With r2SCAN, we obtain for Cu2MnSn (Fm-3m) a density of 8.38 g/cm³, an energy above competing phases of 71 meV/atom, a cohesive energy of 3.56 eV/atom and a states at Fermi level of 0.25 per eV per atom.